Simulation summary

reaction AlH3(N(CH3)3)* → AlH3* + N(CH3)3* on Rh(111) precovered with 2.5 Me-amd per nm², 1.57 nm² cell, Me-amd: N,N'-dimethylacetamidinate by optB88-vdW//rev-vdW-DF2 (remark: the same calculation in rev-vdW-DF2 missed its lab check on clean surfaces' barriers; no saddle, and the path may rise further) -> E_max(proposed path) − E(gas-phase reactant) -1.97 eV
BH3* decomposition to BH2* and H* on the (111) face of iridium carrying 3.1 acetylacetonate groups per square nanometer, 1.61 nm² cell, acac: acetylacetonate by RPBE//rev-vdW-DF2 (remark: the layer has a lower arrangement that the search missed; the search may have missed a lower arrangement of the layer; any barrier to entering the layer is left out; no saddle was found on the path; further bonds break past the saddle; the top lies below the separated reactants or products) -> E_max(proposed path) − E(gas-phase reactant) -1.60 eV
O3* → O2* + O* on Ru(10-15) precovered with 8.9 O/nm², slab area 1.35 × 10⁻¹⁴ cm² per cell by rev-vdW-DF2 (remark: this method missed its lab check on clean surfaces' barriers; the layer rearranges into a higher form than its reference, and a lower one may exist; the search may have missed a lower arrangement of the layer; the barrier may be far too high, as the top wasn't joined to the reactant; any barrier to entering the layer is left out; no saddle, as the path falls straight to the products) -> E_max(proposed path) − E(gas-phase reactant) -2.22 eV
reaction Ni(CH2CHCH2)2* → Ni(CH2CHCH2)* + CH2CHCH2* on Ni-terminated δ-Ni2Si(100) (axes b < a < c) precovered with 22.9 Ni per nm², slab area 1.05 × 10⁻¹⁴ cm² per cell by optB88-vdW//rev-vdW-DF2 (remark: the same calculation in rev-vdW-DF2 missed its lab check on clean surfaces' barriers; no saddle, as the path falls straight to the products) -> E_max(proposed path) − E(gas-phase reactant) -3.47 eV
reaction AlH3(N(CH3)3)* → AlH2(N(CH3)3)* + H* on Al-terminated RuAl(100) precovered with 13.0 F per nm², slab area 1.07 × 10⁻¹⁴ cm² per cell by optB88-vdW//rev-vdW-DF2 (remark: the same calculation in rev-vdW-DF2 missed its lab check on clean surfaces' barriers; the surface itself rearranges; the layer rearranges into a higher form than its reference, and a lower one may exist; no saddle, as the path falls straight to the products; the top lies below the separated reactants or products) -> E_max(proposed path) − E(gas-phase reactant) -2.19 eV
reaction ScCp3* → Sc(cyclo[CCHCHCHCH])Cp2* + H* on Al/Sc-terminated Al3Sc(111) precovered with 10.3 Sc per nm², slab area 2.03 × 10⁻¹⁴ cm² per cell by RPBE//rev-vdW-DF2 (remark: the barrier may be far too high, as the top wasn't joined to the reactant; no saddle, as the path falls straight to the products; further bonds break past the saddle) -> E_max(proposed path) − E(gas-phase reactant) -0.74 eV
*N2O → *NO + *N on Mo(110) predosed with oxygen to 10.7 atoms nm⁻², slab area 1.12 × 10⁻¹⁴ cm² per cell by rev-vdW-DF2 (remark: this method missed its lab check on clean surfaces' barriers; the layer has a lower arrangement that the search missed; the barrier may be far too high, as the path may not begin at the reactant's lowest pose; the layer rearranges into a higher form than its reference, and a lower one may exist; the barrier may be far too high, as the top wasn't joined to the reactant; no saddle, as the path falls straight to the products) -> E_max(proposed path) − E(gas-phase reactant) -1.05 eV
SiH2Cl2* → SiHCl2* + H* on NbSi2(10-12), Si-terminated, 7.8 CH3 nm⁻² precoverage, slab area 1.53 × 10⁻¹⁴ cm² per cell by optB88-vdW//rev-vdW-DF2 (remark: the same calculation in rev-vdW-DF2 missed its lab check on clean surfaces' barriers; the surface itself rearranges; the layer rearranges into a higher form than its reference, and a lower one may exist; may include a further rebuilding of the surface; the barrier may be far too high, as the top wasn't joined to the reactant; any barrier to entering the layer is left out; no saddle, as the path falls straight to the products) -> E_max(proposed path) − E(gas-phase reactant) 0.54 eV
the reaction SiHCl3* → SiCl3* + H* on Si-terminated C54-TiSi2(111) precovered with 1.7 C6H6 per nm², 1.82 nm² cell by optB88-vdW//rev-vdW-DF2 (remark: the same calculation in rev-vdW-DF2 missed its lab check on clean surfaces' barriers; any barrier to entering the layer is left out; no saddle, as the path falls straight to the products) -> E_max(proposed path) − E(gas-phase reactant) -0.63 eV
loss of CH3CH(CH2)CH3 from adsorbed Al(CH3CH(CH2)CH3)I2, giving AlI2* + CH3CH(CH2)CH3* on Al-terminated D023-ZrAl3(110) by rev-vdW-DF2 (remark: this method missed its lab check; no saddle, as the path falls straight to the products; a reactant or product has no intact minimum) -> E_max(proposed path) − E(gas-phase reactant) -2.09 eV
surface reaction MoO2Br2(a) → MoO2Br(a) + Br(a) on the Si termination of tetragonal MoSi2(112) in the presence of 6.5 preadsorbed Br atoms per nm², slab area 1.24 × 10⁻¹⁴ cm² per cell by r2SCAN+rVV10//rev-vdW-DF2 (remark: the same calculation in rev-vdW-DF2 missed its lab check on clean surfaces' barriers; the layer has a lower arrangement that the search missed; the surface itself rearranges; no saddle, and the path may rise further) -> E_max(proposed path) − E(gas-phase reactant) -1.50 eV